Simulation summary

| Formula | Method | Remark | Result |
|---|---|---|---|
| the reaction CH3C(C)C(CH3)CHO* + O* → CH3C(C)C(CH3)CO* + OH* on Ru(10-15) | harmonic transition-state theory on r²SCAN+rVV10//rev-vdW-DF2 | the same calculation in rev-vdW-DF2 missed its lab check on barriers | log10 of the forward rate constant in s⁻¹ (200 °C, per site at unit coverages) -7.0; log10 of the forward rate constant in s⁻¹ (300 °C, per site at unit coverages) -3.5; log10 of the forward rate constant in s⁻¹ (400 °C, per site at unit coverages) -0.9; log10 of the backward rate constant in s⁻¹ (300 °C, per site at unit coverages) -4.5 |
| BHOH* → BOH* + H* on Mo(110) | harmonic transition-state theory on r²SCAN+rVV10//rev-vdW-DF2 | the same calculation in rev-vdW-DF2 missed its lab check on barriers | log10 of the forward rate constant in s⁻¹ (200 °C) 12.8; log10 of the forward rate constant in s⁻¹ (300 °C) 12.9; log10 of the forward rate constant in s⁻¹ (400 °C) 12.9; log10 of the backward rate constant in s⁻¹ (300 °C, per site at unit coverages) 10.2 |